{"compound": "monoclinic Hf2S2TeSe", "space_group": "Pm", "method": "rev-vdW-DF2", "remark": "doubtful: it includes the strain energy of another functional's geometry", "ΔH_mix relative to HfSSe (P21/m) and HfSTe (P21/m) [meV per atom]": 3.407}